First-principles data

Compound & Space group & Case & Method & Largest long-lived d-shell local moment in the paramagnetic state [Bohr magnetons] & Maximum equal-time d-shell moment [Bohr magnetons] \\
\hline
TaV3O10 & P-4m2 & N substituting for O (next to 1 V), 10% N & PBEsol+DMFT & 0.282 & 1.523 \\
D024 TiPt3 & No. 194 & Na_Pt (site 1 of 2), 8.33% Na & PBEsol+DMFT & 0.118 & 1.569 \\